First-principles data

[r2SCAN+rVV10] short-circuited Mo(110)/Hf0.5Zr0.5O2(001)/Mo(110) capacitor with a polar Pca2_1 film, 8 cation planes, ordered alloy, bcc Mo strained to fit the film, single-domain abrupt model, P vs cubic fluorite, top-interface electrode layer of W instead of Mo, P↑ toward the top (remark: not checked against measurements): zero-field OOP polarization of the mid-film geometry (ref. cubic fluorite) = 57.6 μC/cm2, electric displacement field at the center of the film = 58.7 μC/cm2, εzz at the film center (relative to bulk at the same in-plane lattice) = -0.2 %, bulk ⟨Δz⟩ (mean out-of-plane polar cation–anion offset) = 0.29 Å
[r2SCAN+rVV10] a shorted capacitor of wurtzite Al0.67Sc0.33N (0001) between Mo(110) electrodes, 8 cation planes thick, ordered alloy with zigzag chains of the rarer cation, bcc Mo strained to fit the film, abrupt single-domain model, with Nb in place of the metal of the electrode's first plane at its top interface, polarized away from the top interface (remark: not checked against measurements): out-of-plane polarization change ΔPz from the layered hexagonal phase to the film-center structure at zero field = 110.7 μC/cm2, electric displacement field at the center of the film = 112.9 μC/cm2, εzz at the film center (relative to bulk at the same in-plane lattice) = 0.5 %, bulk ⟨Δz⟩ (mean out-of-plane polar cation–anion offset) = 0.50 Å